PBEsol predicts that the (001) surface of La2Se3 [P21/m] (8.4 Å film) has an electron affinity (EA) of 2.88 eV.
HISS predicts that the neutral point defect V_Br in a sheet of SnCu2Br6 (36-site supercell) has a calculated largest energy gap near the Fermi level of 2.416 eV, a calculated HOMO-LUMO energy gap ΔEHL of 1.072 eV, a total spin moment ms of the cell of 1 μB and a largest atomic spin magnetic moment of 0.216 μB.
SG4 predicts that Co3SiGe3 [Cm] (remark: doubtful: the cell and its end members may not have kept one structure) has an E_mix (ref. Co3Ge4 and Co3Si4, both C2/m) of 5.373 meV/atom.
HSE06 gives Al substituting for Ga (site 2 of 4) in Ga7NAs6 [I-4m2] (1 in 14) a calculated largest energy gap near the Fermi level of 1.005 eV and a calculated HOMO-LUMO energy gap ΔEHL of 1.005 eV.